compound & system & method & remark & result \\
\hline
Y single atom on defective free-standing 1H-WS2 monolayer with a four-atom vacancy (1 W + 3 neighbouring S) cut from the upper side & adsorbed from above & r2SCAN+rVV10 & this method missed its lab check & vertical displacement from the sheet midplane, upward positive 0.72 Å \\
wet-etch step in which HCl in water breaks the Ga-N bond of the GaN cluster model GaCl2(H2O)-NH2 & 1 M pre-complexed etchant, +3 explicit H2O, new metal-ligand bond forms first & PBE0-D3(BJ)/SMD//B3LYP-D4 & this method missed its lab check; includes the metal's uptake of water; the metal may hold too few waters & Gibbs free energy of the reactant complex relative to the separated reactants at 25 °C -10.8 kJ/mol; G(TS1) − G(separated reactants) for Ga–Cl formation at 25 °C 17.5 kJ/mol; Gibbs energy with respect to the infinitely separated reactants of the intermediate with the bond intact and a new group other than water coordinated to the metal at 25 °C -14.0 kJ/mol; Gibbs energy of the Ga–N cleavage/H-transfer transition state TS2 at 25 °C relative to the reactants at infinite separation 36.9 kJ/mol; Gibbs energy ΔG of the post-reactive complex relative to the reactants at infinite separation (25 °C) -29.5 kJ/mol \\
gas-phase ligand-exchange intermediate (reactants WO2Cl2 + BH3, products WH(O)2Cl + BH2Cl) & singlet, whose only reacting bonds are the old W-Cl and the new W-H, off the path & ωB97X-D3(BJ) & - & interatomic distance R(W-Cl) for the bond cleaved during the reaction 2.29 Å; W-Cl Mayer bond order (bond broken by the reaction) 1.03; interatomic distance R(B-H) for the bond cleaved during the reaction 2.95 Å; B-H Mayer bond order (bond broken by the reaction) 0.00; d(W–H) for the bond formed by the reaction 1.70 Å; Mayer bond index of the W-H bond that the reaction creates 0.94 \\
CH3N(ads) → CH2N(ads) + H(ads) on the W(110) surface & - & r2SCAN+rVV10//rev-vdW-DF2 & not checked against measurements & surface reaction energy ΔE, each adsorbate in its own cell -0.30 eV \\
gaseous RuBr(CO)2⁻ & anion of: bromodicarbonylruthenium & ωB97M-V//ωB97X-D3(BJ) & - & ground-state spin multiplicity (2S + 1) 1 \\
the reaction RuI2* → RuI* + I* on Ru/Si-terminated CsCl-type RuSi(110) & - & harmonic transition-state theory on RPBE//rev-vdW-DF2 & - & log10(k1/s⁻¹), forward step, T = 200 °C 6.1; log10(k1/s⁻¹), forward step, T = 300 °C 7.2; log10(k1/s⁻¹), forward step, T = 400 °C 8.1; log10 kb (s⁻¹ per site, unit coverages) at 300 °C 10.9 \\
Cu2O(100) with a bridging OH density of 5.6 nm⁻², as a model of the native oxide on Cu & reaction [C4H9O3P]H* + MoCl5 → [C4H9O3P]MoCl4* + HCl at a full inhibitor layer of butylphosphonic acid (bound by BuPO3H2 + OH* → PC4H10O3* + H2O; 5.6 per nm²), less one molecule per cell,, 1.43 nm² surface unit cell & r2SCAN+rVV10 & not checked against measurements; from a constrained structure, not a true saddle; its electronic state is in doubt; the adsorbed precursor is ionized, so this holds only at about one per cell; the reference layer relaxed to a lower form; the true top may be higher & ΔE‡ (from the adsorbed state) 1.90 eV \\
surface of amorphous HfO2, initially clean, with HCl adsorbed at an areal density of 7.5 nm⁻² & surface unit cell of 1.20 nm² & HSE06//r2SCAN+rVV10 & a rebuilt layer, which a real surface needn't reach; one patch of a glass that a learned potential made & vacuum level offset between the modified and unmodified surfaces (modified minus unmodified), referenced to the bulk-like region of the slab -0.29 eV \\